DFT results

We ran r²SCAN on Mg substituting for Al at the (111) superlattice intrinsic stacking fault (SISF) in Al3Sc (Pm-3m) (fault vector 1/3[-1-12]) and found that its Q_Bader(Mg), site nearest the fault plane is 1.47 e, its nearest-neighbour distance of Mg at the site closest to the fault plane is 2.821 Å, its net atomic charge of Mg from Bader analysis, far from the fault is 1.47 e, its Mg nearest-neighbour distance far from the fault plane is 2.903 Å and its relaxation volume far from the fault is 5.8 Å^3.
We ran r²SCAN on Mg at the Ti position (Mg_Ti) in Al3Ti (I4/mmm) and found that its QTAIM atomic charge q(Mg) is 1.58 e, its μ(Mg) is 0.0 μ_B, its defect relaxation volume is 5.9 Å^3 and its nearest Mg–Al separation is 2.76 Å.
We ran r²SCAN on Mg on Ga's site at the coherent twin boundary on (111) in GaSb (F-43m) (a rotation twin, charge -1) and found that its Q_Bader(Mg), site nearest the fault plane is 1.54 e, its nearest-neighbour distance of Mg at the site closest to the fault plane is 2.742 Å, its net atomic charge of Mg from Bader analysis, far from the fault is 1.54 e and its Mg nearest-neighbour distance far from the fault plane is 2.738 Å.
When Mg (single atom) / free-standing pristine 1L 1H-NbS2 (adsorbed state, relaxed) is calculated with rev-vdW-DF2, the Bader effective charge of Mg, positive for electron loss is 1.60 e, the Hirshfeld-partitioned spin magnetization on Mg is 0.00 μ_B, the total spin moment of the cell is 0 μ_B and the minimum Mg–S separation is 2.35 Å.
When a H–F defect pair (H_i–F_O) in periclase (MgO) (charge 0, atom: Mg with 1 F at 1.89 Å and 5 O at 2.00 to 2.15 Å, 1.9 Å from the defect) is calculated with r²SCAN, the net Bader charge on Mg in the ground state is 1.67 e and the Δq_Bader(Mg) relative to the pristine bulk is 0.00 e.
When a Li–Mg defect pair (Li_i–Mg_Zn) in wurtzite OZn (P63mc) (charge +1, atom: Mg with 4 O at 1.96 to 2.00 Å, part of the defect) is calculated with r²SCAN, the net Bader charge on Mg in the ground state is 1.66 e.
We ran r²SCAN on Mg at the W position (Mg_W) in Si2W (I4/mmm) and found that its QTAIM atomic charge q(Mg) is 1.63 e, its μ(Mg) is 0.0 μ_B, its defect relaxation volume is 5.6 Å^3, its nearest Mg–Si separation is 2.65 Å and its nearest Mg–W separation is 3.19 Å.
We ran r²SCAN on an extra Mg atom in amorphous sp²-bonded BN (charge 0, mean over cells' lowest sites) (remark: the glass is a bond-switching model) and found that its Bader effective charge of Mg, positive for electron loss is 1.73 e and its total spin moment of the cell is 0 μ_B.
When a Mg–Ge defect pair (Mg_Si–Ge_Si) in alpha-quartz O2Si (charge -2, atom: Mg with 4 O at 1.88 to 1.92 Å, part of the defect) is calculated with r²SCAN, the net Bader charge on Mg in the ground state is 1.67 e.
We ran r²SCAN on Mg at the Ta position (Mg_Ta) in Si2Ta (P6222) and found that its QTAIM atomic charge q(Mg) is 1.64 e, its μ(Mg) is 0.0 μ_B, its defect relaxation volume is 3.0 Å^3, its nearest Mg–Si separation is 2.61 Å and its nearest Mg–Ta separation is 3.24 Å.
We ran r2SCAN+rVV10 on single Mg atom on bicrystalline freestanding monolayer h-BN, 21.8° tilt boundary, 5-7 ring structure with N-N bonds (as adsorbed, bottom-side approach) and found that its Bader effective charge of Mg, positive for electron loss is 1.71 e, its Hirshfeld-partitioned spin magnetization on Mg is 0.00 μ_B, its total spin moment of the cell is 0 μ_B and its minimum Mg–N separation is 1.90 Å.
When Mg on Ru's site at the coherent twin boundary on (10-12) in Ru (P63/mmc) is calculated with r²SCAN, the Q_Bader of Mg on the tighter site of the fault plane is 1.58 e, the dNN(Mg), tighter site in the fault plane is 2.564 Å, the net atomic charge of Mg from Bader analysis, far from the fault is 1.60 e, the Mg nearest-neighbour distance far from the fault plane is 2.687 Å and the relaxation volume far from the fault is 2.3 Å^3.